DFT results

1. Ga dangling bond with N_3 back-bonding and an added F, near the Si3N4/GaN interface on the polar faces, 0.6 Å inside GaN from interface 1, Si3N4/GaN on the (0001) Ga face: HISS (remark: one site in one model; the defect moves or rebonds away from this site; the site was built around H, so may be tight; a lower structure may be missing; the passivant also bonds to other atoms; not checked against measurements) energy gain on capture of a neutral F atom from vacuum (Fermi level at the GaN conduction-band minimum, positive if exothermic) 4.94 eV
2. hydroxylated monoclinic ZrO2 (001) surface with 7.5 bridging OH/nm², after uptake of 3.7 HCl/nm², 1.07 nm² surface cell: HSE06//r²SCAN+rVV10 vacuum-level shift ΔE_vac from the unmodified surface, with the slab-interior potential as reference 1.31 eV
3. amorphous oxide of In and Ga in the atomic ratio 1:5, O atom (bonded to 3 Ga; 2.44 Å from the defect) at an O vacancy holding two H (charge +2; as one H on metal and a hydroxyl; the missing O was bonded to 3 Ga; nearest metals Ga at 1.9 Å, Ga at 1.9 Å, Ga at 3.1 Å, Ga at 3.8 Å and Ga at 3.9 Å): HSE06 on r²SCAN geometries (remark: such values missed their lab check; a learned potential made the glass) C_Q (e²qQ/h) of ¹⁷O 5.76 MHz
4. hexagonal lanthanum oxide in P-3m1, no. 164, vacancy-Ge pair (V_La–Ge_La), charge -1, spin 1/2, about C1 symmetry, nucleus: La with 7 O at 2.35 to 2.69 Å, 2.69 Å from the atom with the most spin: r²SCAN on HSE06 geometries (remark: this charge is never the stable one) local spin population from Voronoi analysis -0.005 electrons